Computed values

amorphous ternary oxide containing gallium and zinc in a mole ratio of 5 to 1, Ga atom (neighbours O at 1.81, 1.87, 1.91 and 1.94 Å; nearest metal Ga at 3.11 Å; 2.3 Å from the defect) at interstitial H (charge 0; as H on metal; nearest metals Ga at 2.0 Å, Ga at 2.1 Å, Ga at 2.3 Å, Ga at 2.5 Å and Ga at 3.0 Å)
functional: HSE06 on r2SCAN geometries
remark: a learned potential made the glass; this form is never the stable one in HSE06
s-like net spin within the atom's PAW radius: -0.004 electrons
p contribution to the atom's net spin in its projector augmented-wave (PAW) sphere: -0.006 electrons
d spin density integrated over the atom's PAW sphere: 0.001 electrons

Mo(110) (clean surface), reaction [C4H7O]* + HfCl4 → Cl* + [C4H7O]HfCl3* at a full inhibitor layer of butanal (bound by butanal → C4H7O* + ½ H2; 5.9 per nm²), supercell area of 1.54 nm²
functional: r2SCAN+rVV10
remark: not checked against measurements; a higher saddle may lie on the way; an unconfirmed saddle
ΔE$_{TS}$ (vs. separated reactants): 1.25 eV
E$_a$ from the adsorbed state: 1.76 eV